crystal, space group, case, functional, remark, highest optical phonon frequency at Γ [cm^-1]
Cu4AlGaS6, "Cm, monoclinic", -1.2% biaxial strain parallel to (001), DFT (r2SCAN), without LO-TO splitting, 456